Calculated properties

Calculations on intermetallic Ni4Zn3 in R-3 with DFT-r2SCAN yield a volume-specific absorption cross-section σ_abs/V of a small sphere in H₂O (400–700 nm) of 24 μm²/μm³ and a volume-specific absorption cross-section σ_abs/V of a small sphere in H₂O (700–1350 nm) of 4.9 μm²/μm³. With r2SCAN+U, we obtain for Rb3Cr(OH)6 in R-3c a stiffness matrix element C11 of 58.0 GPa, a stiffness matrix element C12 of 25.8 GPa, a stiffness matrix element C13 of 14.5 GPa, a stiffness matrix element C33 of 38.6 GPa, a stiffness matrix element C44 of 11.9 GPa and a stiffness matrix element C14 of -2.3 GPa. Calculations on intermetallic Sc2Cu3 in Fdd2 with DFT-r2SCAN (remark: metallic, and in good metals electrons carry most of the heat) yield a Pugh ratio (K/G) of 4.47, a longitudinal wave speed c_L of 4.76 km/s, a shear wave velocity of 1.98 km/s, a v_m of 2.24 km/s, a Debye temperature θ_D of 264 K and a minimum lattice contribution to the thermal conductivity of 0.76 W m-1 K-1. With r2SCAN+rVV10 shifted to the HSE06 gap, we obtain for RbMg4Bi2As in P4/mmm a real part of the refractive index at 589 nm with the electric field perpendicular to c of 3.61 and a refractive index at 589 nm for light polarized along c of 3.55. Calculations on MgAgGa in P-62m with DFT-r2SCAN yield an optical dielectric constant (real part, 633 nm) of -7.3 and an imaginary dielectric function ε_2(633 nm) of 27. With DFT-HSE06, we obtain for the yttrium chromium fluoride YCrF5 in P21/c a calculated lowest direct bandgap of 4.67 eV. Calculations on Ca2Ni2Ag in Immm with DFT-r2SCAN yield a reflectance at a wavelength of 450 nm of 51 %, a reflectance at a wavelength of 550 nm of 53 %, a reflectance at a wavelength of 633 nm of 51 % and a reflectance at a wavelength of 650 nm of 51 %. With DFT-r2SCAN, we obtain for intermetallic Pd2Ag8Au in C2/m a ΔH_f of -0.07 eV/atom. With r2SCAN+U+rVV10, we obtain for FeZrCl6 in C2/c a Fe 3d orbital occupancy per atom of 6.2, a VBM-referenced center of mass of the occupied Fe 3d partial DOS of -3.50 eV, a Zr 4d orbital occupancy per atom of 2.4, a Cl 3p orbital occupancy per atom of 5.4 and a VBM-referenced center of mass of the occupied Cl 3p partial DOS of -2.61 eV. With r2SCAN+rVV10, we obtain for BaTcO4Br in C2/m a Bader volume averaged over Ba sites of 25.6 Å³, a Bader volume averaged over Tc sites of 11.1 Å³, a Bader volume averaged over O sites of 18.4 Å³ and a Bader volume averaged over Br sites of 43.3 Å³. With DFT-r2SCAN, we obtain for the strontium silver oxide Sr2AgO3 in Immm a luminous transmittance of a 10 nm thick film of 90 %, a width of the photon-energy range with hyperbolic dispersion of 1.84 eV and a mean imaginary part of the interband dielectric function from 800 to 2500 nm of 0.00. With DFT-r2SCAN, we obtain for intermetallic LiPt2CdGa2 in P-3m1 a width of the photon-energy range with hyperbolic dispersion of 0.00 eV and a mean imaginary part of the interband dielectric function from 800 to 2500 nm of 32. Calculations on ScCu2Ag in Fm-3m with DFT-r2SCAN yield an atomic volume of 15.3 Å³ per atom. With r2SCAN+rVV10, we obtain for the cesium manganese scandium selenide CsMnScSe3 in Cmcm a spacing between the uppermost valence band and the next one of like spin of 0.00 eV. Calculations on Cd(NH3)2S in C2/c with r2SCAN+rVV10 yield a m_e* of 0.33 mₑ. With DFT-r2SCAN, we obtain for intermetallic La3Ni7Cu2 in R-3m a DOS at the Fermi level of 0.61 per eV per atom.